Lu4Te3S3 (space group Pm) by DFT (PBEsol) → average electron effective mass 0.39 m₀
Li2PbSe2 (space group P-3m1) by TASK (remark: doubtful) → average electron effective mass 0.34 m₀
Sn2STeSe2 (space group Cm) by r2SCAN+D3(BJ) → average electron effective mass 0.49 m₀
ScBiSe2Cl2 (space group Cm) by r2SCAN+D3(BJ) → average electron effective mass 0.76 m₀
ZnSnO3 (space group C2/m) by r2SCAN meta-GGA → average electron effective mass 0.22 m₀
Al2Sn2Si2O11 (space group P-1) by optB88-vdW → average electron effective mass 0.60 m₀
Mg4CoNiO6 (space group C2/m) by r2SCAN meta-GGA (remark: doubtful) → average electron effective mass 8.97 m₀
OsTeSe (space group Pmn2_1) by DFT (PBEsol) → average electron effective mass 0.42 m₀
HgZn5S4Se2 (space group P3m1) by DFT (PBEsol) → average electron effective mass 0.11 m₀
FrSr2F5 (space group I4/mmm) by DFT (PBEsol) → average electron effective mass 0.46 m₀
SnPt2S6 (space group C2/m) by rVV10 → average electron effective mass 0.58 m₀
Ca4GeS5 (space group I4) by v2-sregTM (remark: doubtful) → average electron effective mass 0.44 m₀
MgPbC4N4S4 (space group I-4) by r2SCAN+rVV10+SOC → average electron effective mass 1.86 m₀
CsRbIn2O2 (space group Cm) by r2SCAN+D3(BJ) → average electron effective mass 0.46 m₀
NaBaAgGeSe4 (space group I-4) by TM (remark: doubtful) → average electron effective mass 0.23 m₀
Al5P3As2 (space group Cm) by HSE06 hybrid DFT (remark: doubtful) → average electron effective mass 0.31 m₀
Sr2RuInO6 (space group Fm-3m) by r2SCAN meta-GGA (remark: not the ground state) → average electron effective mass 1.67 m₀
SnGeSi2O8 (space group Cmmm) by r2SCAN meta-GGA → average electron effective mass 0.33 m₀
Cd3Zn2S4Se (space group R3m) by AM05 → average electron effective mass 0.12 m₀
BaPbHf2O6 (space group Imm2) by DFT (PBEsol) → average electron effective mass 0.41 m₀
LuInNb2O8 (space group Cm) by AM05 → average electron effective mass 1.42 m₀
Rb2AsF5 (space group I4mm) by DFT (PBEsol) (remark: doubtful) → average electron effective mass 3.49 m₀
Li3H2F (space group P-3m1) by TASK → average electron effective mass 0.56 m₀
Ca2Bi2AlBO8 (space group Cm) by r2SCAN meta-GGA (remark: doubtful) → average electron effective mass 1.00 m₀
K2CuBi (space group Cmcm) by r2SCAN+D4 → average electron effective mass 0.22 m₀
Zn2InGa3O8 (space group R-3m) by r2SCAN+D3(BJ)-ATM → average electron effective mass 0.25 m₀
Na2PbGeTeSe3 (space group Cm) by r2SCAN+rVV10 → average electron effective mass 0.39 m₀
MgSc2O4 (space group R3m) by SCAN+rVV10 → average electron effective mass 0.97 m₀
YSeO (space group Cmce) by r2SCAN meta-GGA (remark: doubtful) → average electron effective mass 0.41 m₀
NaHfZrN3 (space group C2/m) by DFT (PBEsol) (remark: doubtful) → average electron effective mass 0.66 m₀
KNa2InCl6 (space group R-3) by DFT (PBEsol) → average electron effective mass 0.69 m₀
Ga4Se3STe2 (space group Cm) by DFT (PBEsol) → average electron effective mass 0.33 m₀